- orthorhombic ZrVO4 (Pmc21, #26): GGA-PBEsol density of states within about 0.4 eV of the Fermi level 0.230 states/eV per atom, spin polarisation near the Fermi level 76.07 %, largest spin moment on one atom 0.724 μB
- tetragonal MgPbBi2 (P4/mmm, #123), -2.4% biaxial strain in the (001) plane: DFT-LDA volume 27 Å³/atom
- tetragonal Fe2NiNO (I4mm, #107), -1.6% biaxial strain in the (100) plane: GGA-PBE net moment 1.4 μB/atom
- open-framework elemental silicon (Si24) (Cmcm, #63), -1.2% uniaxial strain along [010]: vdW-DF-C09 hole mass (harmonic mean over directions) 0.297 m_e; vs lab value: unstrained Si (Fd-3m): hole mass 0.56 m_e (single value)
- HfSi2O6 (C222): WC mean electron mass 0.57 m_e
- TaWVP3 (Cm): LAK density of states within about 0.2 eV of the Fermi level 0.413 states/eV per atom
- monoclinic Ge5SiN8 (Pm, #6), +1.5% uniaxial strain along [010]: PET-OMAD-S (machine-learned potential) energy relative to the unstrained cell 3.057 meV/atom, uniaxial stress, positive in tension 5.451 GPa
- Ca2CdZnS4 (P4/mmm): GGA-PBE energy of formation -1.2 eV/atom